CeNiC2 (space group Cc, no. 9); DFT (r2SCAN); mass density: 7.03 g/cm^3; E_hull (compound itself excluded from the hull): 16 meV atom⁻¹; cohesive energy: 6.29 eV per atom; electronic DOS g(EF): 0.58 per eV per atom
Rb2SrP4O12 (space group I-4); DFT (r2SCAN); mass density: 3.20 g/cm^3; E_hull (compound itself excluded from the hull): -14 meV atom⁻¹; cohesive energy: 5.28 eV per atom